Sc5Ge4 (112) surface (Cmce, orthorhombic) by r²SCAN → E_surf 1.39 J m-2
KSrNb2O6 (110) surface (P4/mmm, tetragonal) by r2SCAN+rVV10 → E_surf 1.29 J m-2
Mo2Co3Si Laves phase (20-23) surface by r²SCAN → E_surf 2.87 J m-2
Nd3TiSb5 (11-21) surface (P6_3/mcm, hexagonal) by r²SCAN → E_surf 0.74 J m-2
InAl3N4 (010) surface (Cm, monoclinic) by r²SCAN → E_surf 1.97 J m-2
Zr2ZnAl3 (11-20) surface (R-3m, rhombohedral) by r²SCAN → E_surf 1.89 J m-2
ScNbP (102) surface (Pnma, orthorhombic) by r²SCAN → E_surf 1.97 J m-2
LaCo4B (10-10) surface (P6/mmm, hexagonal) by r²SCAN → E_surf 1.69 J m-2
Tb16PdP15 (100) surface (Im-3m, cubic) by r²SCAN → E_surf 0.84 J m-2
DyPdCd2 (170) surface (Cmcm, orthorhombic) by r²SCAN → E_surf 1.14 J m-2
Sc5AsS4 (010) surface (Immm, orthorhombic) by r²SCAN → E_surf 0.65 J m-2
LaScCu4 (10-13) surface (P6/mmm, hexagonal) by r2SCAN+rVV10 → E_surf 1.48 J m-2
BaCdSb2 (Pnma), (310) surface by r2SCAN+rVV10 → E_surf 0.63 J m-2
wurtzite-derived Zn2SbN3 (010) surface (Cmc2_1, orthorhombic) by r²SCAN → E_surf 1.34 J m-2
Cu7Au (100) surface (Fm-3m, cubic) by r2SCAN+rVV10 → E_surf 1.88 J m-2
alpha-Fe6Ga5 (11-1) surface by r²SCAN → E_surf 1.71 J m-2
V4O7 (P-1), (001) surface by r2SCAN+U+rVV10 → E_surf 1.39 J m-2
Ir2NbAl (112) surface (I4/mmm, tetragonal) by r²SCAN → E_surf 2.02 J m-2
CaMgAl (101) surface (Imma, orthorhombic) by r²SCAN → E_surf 0.90 J m-2
N2SeS2O2 (001) surface (C2/c, monoclinic) by r2SCAN+rVV10 → E_surf 0.14 J m-2
double perovskite Sr2AlTaO6 (100) surface by r²SCAN → E_surf 1.43 J m-2
NbXe8I7F56 (I4), (101) surface by r2SCAN+rVV10 → E_surf 0.14 J m-2
Gd4Si3S12 (P21/c), (001) surface by r²SCAN → E_surf 0.53 J m-2
Mn3Co (021) surface (Cmcm, orthorhombic) by r²SCAN → E_surf 1.97 J m-2
Pt2NiGe (Fmmm), (110) surface, no spin by r²SCAN → E_surf 1.66 J m-2
Ca2CdAs2 (011) surface (Cmc2_1, orthorhombic) by r2SCAN+rVV10 (remark: may be polar) → E_surf 0.93 J m-2
Ag2PbHgSe2S2 (20-1) surface (C2, monoclinic) by r2SCAN+rVV10 → E_surf 0.36 J m-2
BiScO4 (100) surface (P2/c, monoclinic) by PBEsol → E_surf 0.98 J m-2
Y6FeSb2 (10-10) surface (P-62m, hexagonal) by r²SCAN → E_surf 0.89 J m-2
Sr16RuSi7O32 (010) surface (P1, triclinic) by r²SCAN → E_surf 0.85 J m-2
BaNd2CuO5 (P4/mbm), (201) surface by r²SCAN → E_surf 1.23 J m-2
Ga3Ru(NO2)4(NO3)16 (001) surface (C2, monoclinic) by r2SCAN+rVV10 (remark: may be polar) → E_surf 0.32 J m-2